Simulation summary

With rev-vdW-DF2, we obtain for CHCHCC adsorbed on Mo(321) a minimum adsorbate–surface C–Mo distance of 2.08 angstrom, a r_max(C–C), adsorbate-internal bonds of 1.48 angstrom and a carbon–hydrogen bond length in the adsorbate of 1.10 angstrom.
With rev-vdW-DF2, we obtain for benzaldehyde adsorbed on bare β-Mo2N(001) (coverage 0.69 per nm², intact) (remark: the surface is metastable, as it has a lower form) a shortest C-Mo bond length between adsorbate and surface of 2.22 angstrom.